First-principles data

MnNb4S8 (P6_3/mmc), (0001) face, terminated by Mn over 4 S | DFT (r2SCAN) | work function Φ 3.21 eV
GaHfRh (P-62m), (11-21) face, terminated by Rh over Ga | DFT (r2SCAN) | work function Φ 4.49 eV
geversite (platinum diantimonide), (110) face, terminated by Sb over PtSb | DFT (r2SCAN) | work function Φ 4.60 eV
AgAs2Tb (Pnma), (001) face, terminated by TbAgAs over As | DFT (r2SCAN) | work function Φ 4.24 eV
V3Fe (Pm-3n), (111) surface, ending in 3 V over Fe | DFT (r2SCAN) | work function Φ 3.79 eV
IrMn2 (Cmcm), (001) face, terminated by IrMn2 over IrMn2 | DFT (r2SCAN) | work function Φ 4.30 eV
Ba2In3Sn (Cm), (100) surface, ending in half a plane of Ba over Ba and In | DFT (r2SCAN) | work function Φ 2.08 eV
NbPt2Zn (P4/mmm), (100) face, terminated by a half-occupied layer of Pt over NbZn | DFT (r2SCAN) | work function Φ 4.75 eV